DFT results

According to DFT-PBEsol, HfZrCSb in P$\bar{6}$m2, hexagonal (remark: without LO-TO splitting) has a highest optical phonon frequency at Γ of 568 cm⁻¹.
At the DFT-HSE06 level, RbNaMgO$_{2}$ in C2/c, monoclinic (+3% equibiaxial strain in (001)) shows a calculated minimum vertical band gap of 3.992 eV, an energy difference ΔE with respect to the unstrained lattice of 8.229 meV/atom and a mean biaxial stress (tension positive) of 2.652 GPa.
At the DFT-r2SCAN level, SnSSe in Cc shows an average volume per atom of 30.8 Å^3/atom.
According to HSE03, TiHfTaGe$_{6}$ in P2, monoclinic has an electronic density of states near the Fermi level (within about 0.4 eV) of 0.271 states/eV per atom.